{"compound": "Cs₂BaPb₂Se₄", "space_group": "C2/m", "method": "HSE", "calculated minimum direct band gap [eV]": 1.67, "calculated band-gap energy (incl. SOC) [eV]": 1.48, "calculated direct gap Eg,dir with spin-orbit coupling included [eV]": 1.51}
{"compound": "BaSeO₃", "space_group": "Pnma", "method": "HSE", "calculated minimum direct band gap [eV]": 5.53, "calculated band-gap energy (incl. SOC) [eV]": 5.44}
{"compound": "C₁₀H₁₀N₄O₄S₂", "space_group": "P2₁/c", "method": "HSE", "calculated minimum direct band gap [eV]": 3.48, "calculated band-gap energy (incl. SOC) [eV]": 3.35}
{"compound": "CsAcTiS₄", "space_group": "P2₁/m", "method": "HSE", "calculated minimum direct band gap [eV]": 3.36, "calculated band-gap energy (incl. SOC) [eV]": 3.31, "calculated direct gap Eg,dir with spin-orbit coupling included [eV]": 3.36}
{"compound": "PdV₂S₄", "space_group": "P1̄", "method": "r²SCAN", "calculated minimum direct band gap [eV]": 0.25}
{"compound": "Ba₃Sc₂O₅Se", "space_group": "P4/mmm", "method": "HSE", "calculated minimum direct band gap [eV]": 3.58, "calculated band-gap energy (incl. SOC) [eV]": 3.28, "calculated direct gap Eg,dir with spin-orbit coupling included [eV]": 3.43}
{"compound": "LiTl₂AlCl₆", "space_group": "Fm3̄m", "method": "HSE", "calculated minimum direct band gap [eV]": 5.24, "calculated band-gap energy (incl. SOC) [eV]": 4.95, "calculated direct gap Eg,dir with spin-orbit coupling included [eV]": 4.95}
{"compound": "K₂TlZn₂F₇", "space_group": "I4/mmm", "method": "HSE", "calculated minimum direct band gap [eV]": 5.76, "calculated band-gap energy (incl. SOC) [eV]": 5.44, "calculated direct gap Eg,dir with spin-orbit coupling included [eV]": 5.51}
{"compound": "Sr₂ZrF₈", "space_group": "C2/m", "method": "r²SCAN", "calculated minimum direct band gap [eV]": 6.23}
{"compound": "As2Se2S", "space_group": "C2/m", "method": "HSE", "calculated minimum direct band gap [eV]": 1.20, "calculated band-gap energy (incl. SOC) [eV]": 1.17, "lab value": "As2Se2S (amorphous): optical gap 1.62 eV (298 K, glass; edge at 15% transmission, 0.178 cm thick (absorption about 8 cm-1), optical transmission)"}
{"compound": "K₄Ge₂O[B₄O₈(OH)]₂", "space_group": "C2/c", "method": "HSE", "calculated minimum direct band gap [eV]": 6.24, "calculated band-gap energy (incl. SOC) [eV]": 6.24}
{"compound": "Cs2Li2US4", "space_group": "C2/m", "method": "HSE", "calculated minimum direct band gap [eV]": 2.68}
{"compound": "Sb₂TeSe₂", "space_group": "Pnma", "method": "HSE", "calculated minimum direct band gap [eV]": 0.51, "calculated band-gap energy (incl. SOC) [eV]": 0.34, "calculated direct gap Eg,dir with spin-orbit coupling included [eV]": 0.45}
{"compound": "LiFe(SeO₄)₂", "space_group": "C2/m", "method": "HSE", "calculated minimum direct band gap [eV]": 3.51}
{"compound": "BiAm₃Ru₄O₁₄", "space_group": "R3̄m", "method": "HSE", "calculated minimum direct band gap [eV]": 0.86}
{"compound": "NaRaIrH6", "space_group": "F-43m", "method": "HSE", "calculated minimum direct band gap [eV]": 4.56, "calculated band-gap energy (incl. SOC) [eV]": 4.18, "calculated direct gap Eg,dir with spin-orbit coupling included [eV]": 4.25}
{"compound": "Rb₃PuO₄", "space_group": "P2/c", "method": "HSE", "calculated minimum direct band gap [eV]": 2.79}
{"compound": "Rb2TcBr5Cl", "space_group": "I4mm", "method": "HSE", "calculated minimum direct band gap [eV]": 2.66}
{"compound": "SrYbAsI", "space_group": "R3m", "method": "HSE", "calculated minimum direct band gap [eV]": 1.49, "calculated band-gap energy (incl. SOC) [eV]": 0.90, "calculated direct gap Eg,dir with spin-orbit coupling included [eV]": 0.96}
{"compound": "CrUMoO6", "space_group": "P-31c", "method": "r2SCAN+U", "calculated minimum direct band gap [eV]": 1.22, "calculated band-gap energy (incl. SOC) [eV]": 1.08}
{"compound": "AcPO₄", "space_group": "P2₁/c", "method": "HSE", "calculated minimum direct band gap [eV]": 7.60, "calculated band-gap energy (incl. SOC) [eV]": 7.48, "calculated direct gap Eg,dir with spin-orbit coupling included [eV]": 7.61}
{"compound": "AcNp₂F₁₁", "space_group": "Ibam", "method": "r2SCAN+U", "calculated minimum direct band gap [eV]": 2.70, "calculated band-gap energy (incl. SOC) [eV]": 2.52}
{"compound": "LaCeO2Cl2", "space_group": "P4mm", "method": "HSE", "calculated minimum direct band gap [eV]": 3.48}
{"compound": "C₉H₁₄ClNO₄", "space_group": "P1̄", "method": "r2SCAN+rVV10", "calculated minimum direct band gap [eV]": 4.76}